DFT results

Task: estimate the DFT (r2SCAN) result for Au6Cu2Mg (C2/m, monoclinic).
Answer: absorption of a small sphere in water (400 to 700 nm) 27 μm²/μm³ and absorption of a small sphere in water (700 to 1350 nm) 1.5 μm²/μm³

Task: estimate the DFT (r2SCAN) result for ScNi4Cd (F-43m).
Answer: absorption of a small sphere in water (400 to 700 nm) 20 μm²/μm³ and absorption of a small sphere in water (700 to 1350 nm) 3.6 μm²/μm³

Task: estimate the DFT (r2SCAN) result for YAuZn (P63/mmc).
Answer: absorption of a small sphere in water (400 to 700 nm) 32 μm²/μm³ and absorption of a small sphere in water (700 to 1350 nm) 5.5 μm²/μm³

Task: estimate the DFT (r2SCAN) result for Ag8Cr (I4/mmm, tetragonal).
Answer: absorption of a small sphere in water (400 to 700 nm) 33 μm²/μm³ and absorption of a small sphere in water (700 to 1350 nm) 1.9 μm²/μm³

Q: What does DFT (r2SCAN) give for Ni2ZrSb (P63/mmc)?
A: The absorption of a small sphere in water (400 to 700 nm) is 11 μm²/μm³ and the absorption of a small sphere in water (700 to 1350 nm) is 4.6 μm²/μm³.

Q: What does DFT (r2SCAN) give for La2PdAg3 (Pmm2)?
A: The absorption of a small sphere in water (400 to 700 nm) is 27 μm²/μm³ and the absorption of a small sphere in water (700 to 1350 nm) is 5.5 μm²/μm³.

Task: estimate the DFT (r2SCAN) result for AlPt6La2Ge (C2/m, monoclinic).
Answer: absorption of a small sphere in water (400 to 700 nm) 15 μm²/μm³ and absorption of a small sphere in water (700 to 1350 nm) 4.7 μm²/μm³

Task: estimate the DFT (r2SCAN) result for AlGa10ZnHf4 (P4mm, tetragonal).
Answer: absorption of a small sphere in water (400 to 700 nm) 8.4 μm²/μm³ and absorption of a small sphere in water (700 to 1350 nm) 3.8 μm²/μm³

Q: What does DFT (r2SCAN) give for ZnRhBa (P-6m2, hexagonal)?
A: The absorption of a small sphere in water (400 to 700 nm) is 16 μm²/μm³ and the absorption of a small sphere in water (700 to 1350 nm) is 5.4 μm²/μm³.

Task: estimate the DFT (r2SCAN) result for Ca2NiPdSn4 (Amm2).
Answer: absorption of a small sphere in water (400 to 700 nm) 16 μm²/μm³ and absorption of a small sphere in water (700 to 1350 nm) 7.0 μm²/μm³

Task: estimate the DFT (r2SCAN) result for Zn4PdCa2Si3 (P-4m2, tetragonal).
Answer: absorption of a small sphere in water (400 to 700 nm) 11 μm²/μm³ and absorption of a small sphere in water (700 to 1350 nm) 8.8 μm²/μm³

Task: estimate the DFT (r2SCAN) result for Zr5Pt (P4/mmm).
Answer: absorption of a small sphere in water (400 to 700 nm) 15 μm²/μm³ and absorption of a small sphere in water (700 to 1350 nm) 4.5 μm²/μm³